DFT results

* LaNiPdSn2 [P4/nmm]: r²SCAN Pd 4d electron count per atom (filled states) 9.3, DOS-weighted average of E − E_F over occupied Pd 4d states -3.13 eV, Sn 5s electron count per atom (filled states) 1.4, DOS-weighted average of E − E_F over occupied Sn 5s states -7.66 eV, Sn 5p electron count per atom (filled states) 2.8, DOS-weighted average of E − E_F over occupied Sn 5p states -2.82 eV